Within r²SCAN+rVV10, GaInTe5 (I-4) is found to have a density of 5.92 g/cm3, an energy relative to the most stable decomposition products of 5 meV/atom and an energy of cohesion of 2.89 eV per atom.
Ni2TiSc (Fm-3m) was studied in r2SCAN, where its density equals 6.05 g/cm3, its energy relative to the most stable decomposition products equals 83 meV/atom, its energy of cohesion equals 4.87 eV per atom and its electronic density of states at the Fermi level N(EF) equals 0.92 per eV per atom.
La4O4TeSe (Cmmm) was studied in r²SCAN+rVV10, where its density equals 6.44 g/cm3, its energy relative to the most stable decomposition products equals 8 meV/atom and its energy of cohesion equals 6.73 eV per atom.
ordered CuHg0.5Zn0.5Br3 (C2) was studied in r²SCAN+rVV10, where its density equals 5.44 g/cm3 and its energy of cohesion equals 2.53 eV per atom.
Within r2SCAN, ordered Hf0.25Zr1.75O3S (P2221) is found to have a density of 6.31 g/cm3, an energy relative to the most stable decomposition products of 38 meV/atom and an energy of cohesion of 7.08 eV per atom.
Al2Ge2O7 (P-1) was studied in r2SCAN, where its density equals 5.18 g/cm3, its energy relative to the most stable decomposition products equals 33 meV/atom and its energy of cohesion equals 5.64 eV per atom.
Within r²SCAN+rVV10, InSbTe3 (P21/m) is found to have a density of 6.39 g/cm3, an energy of cohesion of 2.85 eV per atom and an electronic density of states at the Fermi level N(EF) of 0.042 per eV per atom.
Within r2SCAN, WBe4O7 (F-43m) is found to have a density of 5.04 g/cm3, an energy relative to the most stable decomposition products of 36 meV/atom and an energy of cohesion of 6.31 eV per atom.